According to LDA, BaRuCuGe₂ [I4̄m2] has a mean density of states in a window of roughly ±0.2 eV centred on EF of 0.591 states/eV per atom. According to WC, CaLaAuGa [F4̄3m] has a mean density of states in a window of roughly ±0.2 eV centred on EF of 0.673 states/eV per atom and an average electron speed at the Fermi level of 4.537 10⁵ m/s.